Simulation summary

formula, symmetry, functional, bulk elastic modulus [GPa]
ordered In0.25Ga0.75P0.25Sb0.75, Cm, MACE-MPA-0 (machine-learned potential), 48
HfSn2GeO8, Immm, SevenNet-l3i5 (machine-learned potential), 184